DFT results

Calculations on IrCoAl2 (space group #123) with PBEsol yield a mean density of states in a window of roughly ±0.2 eV centred on EF of 0.314 states/eV per atom, a ⟨vF⟩ of 3.927 10⁵ m/s, a degree of spin polarisation around EF of 14.64 % and a largest local spin magnetic moment μ_spin of 0.245 Bohr magnetons.
With LDA, we obtain for the (110) surface of NiFe (space group P4/nmm) (7.0 Å film) a mean density of states in a window of roughly ±0.2 eV centred on EF of 1.132 states/eV per atom, a degree of spin polarisation around EF of -62.96 % and a largest local spin magnetic moment μ_spin of 2.960 Bohr magnetons.
Calculations on gamma-MoC(11-20) (d_slab = 5.8 Å) with r2SCAN yield a mean density of states in a window of roughly ±0.2 eV centred on EF of 0.522 states/eV per atom.
Calculations on ordered Hf0.5Zr0.5N(11-20) (space group #187) (d_slab = 6.3 Å) with PBE yield a mean density of states in a window of roughly ±0.2 eV centred on EF of 0.557 states/eV per atom.
With RPBE, we obtain for body-centered cubic Ta(110) (d_slab = 9.3 Å) a mean density of states in a window of roughly ±0.2 eV centred on EF of 1.277 states/eV per atom.
Calculations on a (001) thin film of MoPt (approximately 10 Å in thickness, {10-10}-oriented in the parent hexagonal frame, germanium in place of the outermost platinum) with optB86b-vdW yield a mean density of states in a window of roughly ±0.2 eV centred on EF of 0.686 states/eV per atom.
Calculations on CoNiSi4(11-20) (space group #166) (d_slab = 5.7 Å) with LDA yield a mean density of states in a window of roughly ±0.2 eV centred on EF of 0.589 states/eV per atom.
With LDA, we obtain for a (001) thin film of FeCo3 (t_film ≈ 8 Å, surface ∥ parent {111}_cubic) a mean density of states in a window of roughly ±0.2 eV centred on EF of 1.165 states/eV per atom, a degree of spin polarisation around EF of -54.40 % and a largest local spin magnetic moment μ_spin of 2.507 Bohr magnetons.
Calculations on LuOs2Si2(100) (space group #139) (d_slab = 6.2 Å) with PBE yield a mean density of states in a window of roughly ±0.2 eV centred on EF of 0.765 states/eV per atom.
Calculations on Ta2Si(101) (space group #140) (d_slab = 3.9 Å) with r2SCAN yield a mean density of states in a window of roughly ±0.2 eV centred on EF of 0.764 states/eV per atom.
With PBEsol, we obtain for CuPt-ordered Ga2AsSb (space group R3m) (remark: doubtful) a mean density of states in a window of roughly ±0.2 eV centred on EF of 0.023 states/eV per atom.
With r2SCAN+rVV10, we obtain for MnFe2Co2(001) (space group #71) (d_slab = 6.1 Å) a mean density of states in a window of roughly ±0.2 eV centred on EF of 0.974 states/eV per atom, a degree of spin polarisation around EF of -55.70 % and a largest local spin magnetic moment μ_spin of 3.047 Bohr magnetons.